{"formula": "monoclinic Ni3PdTe8", "sg": "C2/m", "xc": "HSE06", "remark": "doubtful: it includes the strain energy of another functional's geometry", "energy of formation [eV per atom]": -0.3}